formula, space group, method, volume [Å³/atom]
BaO, No. 194, DFT-r2SCAN, 24.9